When beta1-Mg3In(10-11) is calculated with r2SCAN+rVV10, the work function is 3.89 eV. We ran r2SCAN+rVV10 on the (10-10) surface plane of elemental thallium (Tl) [P63/mmc, no. 194] and found that its work function is 3.69 eV. In the lab, Tl (P63/mmc) shows a work function of 3.7 eV (average over several experimental determinations). When TaMo2(102) [I4/mmm, no. 139] is calculated with r2SCAN+rVV10, the work function is 4.41 eV. We ran DFT (PBEsol) on Zr4PdCd(103) [P4/mmm, no. 123] and found that its work function is 4.03 eV. We ran DFT (r2SCAN) on SrNi2Si2N(112) [I4/mmm, no. 139] (NSP calculation) and found that its work function is 3.54 eV. We ran DFT (r2SCAN) on the (131) surface of YNi4Si [Cmmm] (no spin) and found that its work function is 4.14 eV. When the (110) surface of L12 ScAl3 [Pm-3m] is calculated with DFT (LDA), the work function is 4.14 eV. When the (111) surface of Zr2AuBe2 [P4/mbm] is calculated with DFT (r2SCAN), the work function is 3.83 eV. We ran DFT (r2SCAN) on the (0001) surface of Nb2Mn3Al [P63/mmc] and found that its work function is 4.17 eV. When TaPt4(301) [I4/m, no. 87] is calculated with DFT (r2SCAN), the work function is 4.84 eV. When the (10-10) surface plane of sudburyite (palladium monoantimonide) is calculated with r2SCAN+rVV10, the work function is 4.74 eV. When the (110) surface of SrMg [Pm-3m] is calculated with DFT (r2SCAN), the work function is 2.84 eV. When the (101) surface of La4Ir [I41/amd] is calculated with DFT (r2SCAN), the work function is 2.75 eV. We ran DFT (r2SCAN) on Zr2Ni2Ag(310) [P4/mbm, no. 127] (NSP calculation) and found that its work function is 4.06 eV. We ran DFT (r2SCAN) on Pd2Te(010) [Pnma, no. 62] and found that its work function is 4.67 eV. We ran DFT (r2SCAN) on Nd2Rh4In3(101) [Cmce, no. 64] and found that its work function is 4.07 eV. When La4Zn2N(100) [C2/m, no. 12] is calculated with DFT (r2SCAN), the work function is 3.04 eV. When Cu2Sb-type manganese aluminum germanide(100) is calculated with DFT (r2SCAN), the work function is 4.60 eV. We ran DFT (LDA) on SrIr2Ge2(001) [I4/mmm, no. 139] and found that its work function is 2.06 eV. When LaMg2Pd(041) [Cmcm, no. 63] is calculated with DFT (r2SCAN), the work function is 3.05 eV. We ran DFT (r2SCAN) on the (010) surface of Sr2AuN [Cmcm] and found that its work function is 3.74 eV. When Ho2RuIr3(0001) [P63/mmc, no. 194] is calculated with DFT (r2SCAN), the work function is 2.87 eV. When CoIr8(101) [I4/mmm, no. 139] is calculated with DFT (r2SCAN), the work function is 5.15 eV. When Zr4MnCu(100) [P4/mcc, no. 124] is calculated with DFT (r2SCAN), the work function is 3.65 eV.